Computed values

crystal	space group	method	largest persistent d-electron local moment in the paramagnet [μB]	largest instantaneous d-shell magnetic moment [μB]	quasiparticle mass renormalisation
IrCo₂Al	P4/mmm, No. 123	PBEsol+DMFT	0.314	1.464	1.454